ZnAl₄As₄Te (space group R3m, rhombohedral) by MACE-MPA-0 (machine-learned potential) → enthalpy of formation -0.46 eV per atom
GePb₂ (space group P-3m1, trigonal) by WC → electronic DOS in a window of about ±0.4 eV centered on the Fermi energy 0.533 states/eV per atom
Ir₂NiCuAl₆ (space group Amm2, orthorhombic), at p = 2.5 GPa by DFT (PBEsol) → atomic volume 13.3 Å^3/atom
In₂AsP (space group P4/mmm, tetragonal) by r2SCAN+D3(BJ) → electronic DOS in a window of about ±0.2 eV centered on the Fermi energy 0.554 states/eV per atom